First-principles data

* low-density a-InGaZnO₄ (ρ = 5.53 g/cm³), O atom (neighbours Ga at 1.82 Å (which has 5 O), Ga at 1.88 Å (5 O), Zn at 1.92 Å (4 O); 3.46 Å from the defect) at interstitial H (charge -1; as H on metal; nearest metals In at 1.9 Å, In at 2.3 Å, Ga at 3.2 Å, In at 3.2 Å and In at 3.3 Å): r²SCAN (remark: not checked against measurements; a learned potential made the glass; usually not the lowest form at this charge; without the cell's charged background, about 0.2 eV higher per unit of positive charge; with the core hole its sign may differ) initial-state O 1s binding-energy shift (relative to its element's mean in the defect-free film) -0.26 eV, initial-state O 1s binding-energy shift (relative to the same atom without the defect) 0.33 eV